Computed values

When Al3B3N3SbP2 in P31m (+1.5% biaxial strain in the (0001) plane, other dimensions held) is calculated with TASK, the energy at which optical absorption first reaches 10 per micrometre is 3.224 eV, the reflectance at 589 nm is 23.45 %, the optical constant n at 589 nm is 2.876, the imaginary refractive index (589 nm) is 0.062, the optical constant n at 193 nm is 2.312 and the imaginary refractive index (193 nm) is 1.545.
When Cu3Bi in I4/mmm is calculated with DFT (PBEsol), the calculated energy band gap is 0.00 eV.
When V2MoZrN4 in P-6m2 is calculated with HSE06 hybrid DFT (remark: without LO-TO splitting), the highest optical phonon frequency at Γ is 613 cm⁻¹.
We ran r2SCAN+SOC on Sr2Pt3LiSb4 in P-4m2 and found that its formation enthalpy is -0.86 eV atom⁻¹.
When ZrHfGaC in P3m1 is calculated with MACE-MPA-0 (machine-learned potential), the V/N is 16.7 Å³ per atom.
When NbW2Ge2Si4 in Fmm2 is calculated with vdW-DF3-opt1, the V/N is 14.4 Å³ per atom.
We ran HSE06 hybrid DFT on CaZrN2 in P4/nmm and found that its calculated lowest direct band-gap energy E_dir is 2.592 eV and its median optical transition energy is 7.099 eV.
We ran MEAM (force field) on VPd7 in I4/mmm (+1% biaxial strain in the (110) plane) and found that its E(ε) − E(0) is 2.601 meV atom⁻¹ and its mean in-plane stress σ∥ (positive = tensile) is 2.840 GPa.
When WGe2 in I4/mmm is calculated with DFT (PBEsol), the N(E) within ~0.2 eV of EF is 0.282 states/eV per atom and the average band velocity magnitude at EF is 4.626 10⁵ m/s.
We ran HSE06 hybrid DFT on CoOF in P41212 (spins up-up-down-down) and found that its net spin moment is 0.00 μB per atom.
When Sc4In3N7 in I4/mmm is calculated with DFT (PBEsol), the V/N is 11.8 Å³ per atom.
We ran PET-OMAD-S (machine-learned potential) on CuGe2P3 in Imm2 and found that its formation enthalpy is -0.11 eV atom⁻¹.
We ran r2SCAN meta-GGA on ZrCrGe in I4/mmm (on the lattice of ZrVGe) (remark: doubtful) and found that its N(E) within ~0.2 eV of EF is 1.112 states/eV per atom, its spin polarisation near the Fermi level is 10.28 % and its highest spin magnetic moment among all atomic sites is 2.188 μ_B.
When RuBi2 in C2/m is calculated with DFT (PBEsol), the ρ is 11.64 g/cm³, the average nearest-neighbour interatomic distance is 2.750 Å, the lattice constant a is 13.18 Å, the lattice constant b is 3.932 Å, the c-axis length is 5.957 Å and the conventional unit-cell parameter β is 106.4 deg.
When FeCo2Pt5 in Imma is calculated with SOGGA, the net spin moment is 1.10 μB per atom.
We ran r2SCAN+rVV10 on CrMn2I6 in C2/m (+1% biaxial strain in the (001) plane) and found that its net spin moment is 1.56 μB per atom.
When PuRu in Pm-3m (+2.4% uniaxial strain along [110], other dimensions held) is calculated with PBEsol+SOC (remark: doubtful), the net spin moment is 1.93 μB per atom.
When C4H4N8O2 in P21/c (+1.2% uniaxial strain along [001]) is calculated with r2SCAN meta-GGA, the harmonic average of the effective mass of holes over crystal directions is 3.868 m₀.
We ran PET-MAD-S 1.6+D3(BJ) (machine-learned potential) on Li3PSe4 in Pmn21 (-1.6% biaxial strain in the (010) plane) and found that its E(ε) − E(0) is 1.532 meV atom⁻¹ and its mean in-plane stress σ∥ (positive = tensile) is -0.687 GPa.
When ordered SnS1.5Se0.5 in P3m1 (+2% biaxial strain in the (0001) plane) is calculated with r2SCAN+D3(BJ), the out-of-plane strain normal to (0001) is -1.580 %.
When Co2NiSn in P4/mmm (on the lattice of Co2NiGa) is calculated with HSE06 hybrid DFT, the N(E) within ~0.2 eV of EF is 0.306 states/eV per atom, the spin polarisation near the Fermi level is -0.54 % and the highest spin magnetic moment among all atomic sites is 1.837 μ_B.
When C4F6 in R-3m (at 3 GPa) is calculated with HSE06+D3, the relative change in volume ΔV/V0 is -17.07 %.
We ran GAM on BaSnCl4 in P4/mmm and found that its formation enthalpy is -1.80 eV atom⁻¹.
When V5MnSi2 in P-4m2 (+0.75% uniaxial strain along [001]) is calculated with PET-MAD-S 1.6 (machine-learned potential), the E(ε) − E(0) is 0.571 meV atom⁻¹ and the uniaxial tensile stress (negative in compression) is 1.907 GPa.